When Heusler Co2MnGa (Fm-3m) (+2% biaxial strain in the (111) plane) is calculated with HSE06 hybrid DFT, the mean density of states in a window of roughly ±0.2 eV centred on EF is 0.247 states/eV per atom, the electron spin polarization in an energy window around EF is 0.87 % and the max. atomic spin moment ms is 4.046 Bohr magnetons. In the lab, unstrained Co2MnGa (L21, Fm-3m) shows an ordered moment of 3 μB (for Mn).
When zinc silicon arsenide (R3m) ((11-20) in-plane biaxial strain of +2%, no out-of-plane cell relaxation) is calculated with DFT (PBEsol), the mean density of states in a window of roughly ±0.2 eV centred on EF is 0.156 states/eV per atom, the average Fermi velocity is 4.275 10⁵ m/s, the E(ε) − E(0) is 8.148 meV atom⁻¹ and the direction-averaged in-plane stress σip (positive for tension) is 2.862 GPa.
We ran OFR2 on In3Au4Sn (Im-3m) and found that its mean density of states in a window of roughly ±0.2 eV centred on EF is 0.377 states/eV per atom.
We ran MS2 on ScNb2Al4 (I4/mmm) (at the lattice parameters of ScW2Al4) and found that its mean density of states in a window of roughly ±0.2 eV centred on EF is 0.431 states/eV per atom.
We ran LDA (VWN) on BaFe2C2 (I4/mmm) (+3% biaxial strain in the (001) plane, other dimensions held) and found that its mean density of states in a window of roughly ±0.2 eV centred on EF is 0.540 states/eV per atom.
We ran r²SCAN-L on ordered In0.5Al0.5Sn (P4/mmm) and found that its mean density of states in a window of roughly ±0.2 eV centred on EF is 0.457 states/eV per atom.
We ran HSE06 hybrid DFT on ordered PtCd0.5Zn0.5 (Pmmm) (at the lattice parameters of Pt2AgZn) and found that its mean density of states in a window of roughly ±0.2 eV centred on EF is 0.208 states/eV per atom and its average Fermi velocity is 11.77 10⁵ m/s.
We ran HSE06 hybrid DFT on CaLa2Cu (P4mm) and found that its mean density of states in a window of roughly ±0.2 eV centred on EF is 0.929 states/eV per atom and its average Fermi velocity is 2.876 10⁵ m/s.
When CaCuSn (P4/nmm) is calculated with WC, the mean density of states in a window of roughly ±0.2 eV centred on EF is 0.525 states/eV per atom.
We ran DFT-LDA on L21 TiCo2Ge ((110) in-plane biaxial strain of +2%, no out-of-plane cell relaxation) and found that its mean density of states in a window of roughly ±0.2 eV centred on EF is 0.839 states/eV per atom, its average Fermi velocity is 1.867 10⁵ m/s, its electron spin polarization in an energy window around EF is -14.27 %, its max. atomic spin moment ms is 0.802 Bohr magnetons, its E(ε) − E(0) is 13.68 meV atom⁻¹ and its direction-averaged in-plane stress σip (positive for tension) is 9.072 GPa.
When NbPdGe (P-6m2) is calculated with SCAN, the mean density of states in a window of roughly ±0.2 eV centred on EF is 0.678 states/eV per atom.
When Hf2TaSe4Te2 (P3m1) (+1% axial strain along [1-100] at fixed cross-section) is calculated with rVV10, the mean density of states in a window of roughly ±0.2 eV centred on EF is 0.401 states/eV per atom, the E(ε) − E(0) is 0.708 meV atom⁻¹ and the applied uniaxial stress (σ > 0 for tension) is 0.882 GPa.
We ran SCAN on HfGaSe (P4/nmm) and found that its mean density of states in a window of roughly ±0.2 eV centred on EF is 0.435 states/eV per atom.
We ran DFT-LDA on Sc2TiGaC (P4/mmm) and found that its mean density of states in a window of roughly ±0.2 eV centred on EF is 0.488 states/eV per atom.
When B2 IrAl ((110) in-plane biaxial strain of +2.25%, no out-of-plane cell relaxation) is calculated with r²SCAN-L, the mean density of states in a window of roughly ±0.2 eV centred on EF is 0.344 states/eV per atom, the average Fermi velocity is 3.366 10⁵ m/s, the E(ε) − E(0) is 20.80 meV atom⁻¹ and the direction-averaged in-plane stress σip (positive for tension) is 10.89 GPa.
When BaInGa3 (I-4m2) ((001)-plane biaxial strain: +3%) is calculated with r2SCAN meta-GGA, the mean density of states in a window of roughly ±0.2 eV centred on EF is 0.280 states/eV per atom, the E(ε) − E(0) is 10.11 meV atom⁻¹ and the direction-averaged in-plane stress σip (positive for tension) is 2.098 GPa.